Calculated properties

crystal; symmetry; case; functional; TC (energy-mapping method) [K]; observed
Co2Mn3O8; Pmn21; transition: Curie; r2SCAN+U fit to orders, Monte Carlo; 158; -
CrMoBr2Cl4; Fdd2; transition: Curie; r2SCAN+U+rVV10 fit to orders, Monte Carlo; 40; -
calcite-type VBO3; -; transition: Curie; r2SCAN fit to orders, Monte Carlo; 87; Curie temperature 32.5 K (calcite type)
VI2; Pnma; transition: Curie; r2SCAN+rVV10 fit to orders, Monte Carlo; 55; -
ilmenite-type NiMnO3; R-3; transition: Curie; r2SCAN+U fit to orders, Monte Carlo; 243; Curie temperature 164 °C (ilmenite)
Mn2VF6; R3; transition: Curie; r2SCAN+U fit to orders, Monte Carlo; 43; -
Mn2CrI4Br3; R-3m; transition: Curie; r2SCAN+rVV10 fit to orders, Monte Carlo; 171; -
Ac2NiMnO6; Fm-3m; -; r2SCAN+U fit to orders, Monte Carlo; 348; -
NiCoMnF6; P-31c; transition: Curie; r2SCAN+U fit to orders, Monte Carlo; 96; -
NiMnF6; R-3; -; r2SCAN+U fit to orders, Monte Carlo; 45; Curie temperature 39 K (ordered VF3 type)
Sr2CrO4Cl; Pbcm; -; r2SCAN+U fit to orders, Monte Carlo; 2; -
CrTeI; I4_1md; transition: Curie; r2SCAN+rVV10 fit to orders, Monte Carlo; 278; -
KCrI3; Pnma; -; r2SCAN fit to orders, Monte Carlo; 226; -
Ac2CoMnO6; C2/m; transition: Curie; r2SCAN+U fit to orders, Monte Carlo; 310; -
Rb2VF6; I4/mmm; -; r2SCAN+U fit to orders, Monte Carlo; 0.0; -
VOF; Pnma; -; r2SCAN+U fit to orders, Monte Carlo; 256; -
RbMnF4; P4/mbm; transition: Curie; r2SCAN+U fit to orders, Monte Carlo; 94; -
RbCrCl3; P4/mbm; -; r2SCAN+U+rVV10 fit to orders, Monte Carlo; 248; -
ZnCo3Fe8O16; P-4m2; transition: Curie; r2SCAN+U fit to orders, Monte Carlo; 240; -
K2CrCl4; Cmce; -; r2SCAN+U+rVV10 fit to orders, Monte Carlo; 160; -
KFeO3; Fd-3m; transition: Curie; r2SCAN+U fit to orders, Monte Carlo; 139; -
Fe2GaMoO6; R3; transition: Curie; r2SCAN+U fit to orders, Monte Carlo; 568; -
NiMn2F6; P-31m; transition: Curie; r2SCAN+U fit to orders, Monte Carlo; 88; -
MnTaO4; I4_1md; transition: Curie; r2SCAN fit to orders, Monte Carlo; 155; -